Computed values

* YLuAl2O6 (space group No. 121): PBE+SOC theoretical bandgap energy 3.84 eV